## BaIn$_2$As$_2$ (P2/m)
r²SCAN+rVV10 results
average volume per atom: 29.5 Å^3/atom

## m-zirconia, $\mathrm{Nb_{Zr}}$–$\mathrm{Si_{Zr}}$ center
HSE06 results
pairing energy (energy released on pairing) for $\mathrm{Nb_{Zr}}^{+}$ + $\mathrm{Si_{Zr}}^{+}$ → ($\mathrm{Nb_{Zr}}$–$\mathrm{Si_{Zr}}$)$^{2+}$: 0.15 eV
pairing energy (energy released on pairing) for $\mathrm{Nb_{Zr}}^{+}$ + $\mathrm{Si_{Zr}}^{0}$ → ($\mathrm{Nb_{Zr}}$–$\mathrm{Si_{Zr}}$)$^{+}$: 0.31 eV
pairing energy (energy released on pairing) for $\mathrm{Nb_{Zr}}^{0}$ + $\mathrm{Si_{Zr}}^{0}$ → ($\mathrm{Nb_{Zr}}$–$\mathrm{Si_{Zr}}$)$^{0}$: 0.04 eV
pairing energy (energy released on pairing) for $\mathrm{Nb_{Zr}}^{-}$ + $\mathrm{Si_{Zr}}^{0}$ → ($\mathrm{Nb_{Zr}}$–$\mathrm{Si_{Zr}}$)$^{-}$: 0.05 eV